Computed values

With PBEsol+DMFT, we obtain for VMo2S4 (space group P-1) a maximum dynamically screened moment of a d shell in the paramagnetic state of 2.061 μB and a max. d-shell μ_inst of 2.525 μB.
With PBEsol+DMFT, we obtain for Pt at the Ni position (Pt_Ni) in a sheet of NiS₂ (1/8 substitution) a maximum dynamically screened moment of a d shell in the paramagnetic state of 0.027 μB and a max. d-shell μ_inst of 0.954 μB.
Calculations on Mn at the Ca position (Mn_Ca) in fluorite CaF₂ (1/8 substitution) with PBEsol+DMFT yield a maximum dynamically screened moment of a d shell in the paramagnetic state of 4.938 μB and a max. d-shell μ_inst of 4.944 μB.
Calculations on the (101̄0) surface plane of MnNi₃Ga₂ (space group P3̄m1) (thickness t = 3.5 Å) with PBEsol+DMFT yield a maximum dynamically screened moment of a d shell in the paramagnetic state of 3.646 μB and a max. d-shell μ_inst of 3.774 μB.
With PBEsol+DMFT, we obtain for the (100) surface of Mn3Ni (space group I4/mmm) (3.5 Å film) a maximum dynamically screened moment of a d shell in the paramagnetic state of 3.832 μB and a max. d-shell μ_inst of 3.919 μB.
With PBEsol+DMFT, we obtain for TiWGe2Si2 (space group F222) a maximum dynamically screened moment of a d shell in the paramagnetic state of 0.090 μB, a max. d-shell μ_inst of 1.633 μB and an effective mass enhancement of 1.064.
Calculations on Cl at the O position (Cl_O) (site 4 of 4) in SrTiP₂O₈ (space group C2/c) (3.12% Cl substitution) with PBEsol+DMFT (remark: doubtful: the result may have an error that comes from the set-up or the analysis) yield a maximum dynamically screened moment of a d shell in the paramagnetic state of 0.019 μB and a max. d-shell μ_inst of 1.064 μB.
Calculations on Ag substituting for Mn in MnFe2Al (space group I4/mmm) (1 in 8) with PBEsol+DMFT yield a maximum dynamically screened moment of a d shell in the paramagnetic state of 2.380 μB and a max. d-shell μ_inst of 2.827 μB.
Calculations on Te at the Se position (Te_Se) (next to 1 Sn and 2 Ta) in VSn₂TaSe₈ (space group P2/m) (1/16 substitution) with PBEsol+DMFT (remark: doubtful: the cells may differ in a second way, such as a distortion that only some of them made, so their differences needn't come from the stated change) yield a maximum dynamically screened moment of a d shell in the paramagnetic state of 1.522 μB and a max. d-shell μ_inst of 2.211 μB.
With PBEsol+DMFT, we obtain for IrRh₆Co₇ (space group P3m1) a maximum dynamically screened moment of a d shell in the paramagnetic state of 1.096 μB and a max. d-shell μ_inst of 1.772 μB.
Calculations on Pb₂HfNbO₆ (space group I4mm) with PBEsol+DMFT yield a maximum dynamically screened moment of a d shell in the paramagnetic state of 0.475 μB and a max. d-shell μ_inst of 1.476 μB.
With PBEsol+DMFT, we obtain for Ag2MnGeTe4 (space group I-42m) a maximum dynamically screened moment of a d shell in the paramagnetic state of 4.162 μB and a max. d-shell μ_inst of 4.227 μB.
Calculations on NbCrTe5 (space group P21/m) with PBEsol+DMFT yield a maximum dynamically screened moment of a d shell in the paramagnetic state of 3.227 μB and a max. d-shell μ_inst of 3.461 μB.
With PBEsol+DMFT, we obtain for BaMnCO3F2 (space group P63/m) a maximum dynamically screened moment of a d shell in the paramagnetic state of 4.879 μB and a max. d-shell μ_inst of 4.891 μB.
Calculations on Ta at the Co position (Ta_Co) in CsCl-type CoSi (1/16 substitution) with PBEsol+DMFT yield a maximum dynamically screened moment of a d shell in the paramagnetic state of 0.363 μB and a max. d-shell μ_inst of 1.336 μB.
With PBEsol+DMFT, we obtain for the (110) surface plane of Fe₂Pt₃Ni (space group P4/mmm) (thickness t = 7.6 Å) a maximum dynamically screened moment of a d shell in the paramagnetic state of 2.869 μB and a max. d-shell μ_inst of 3.003 μB.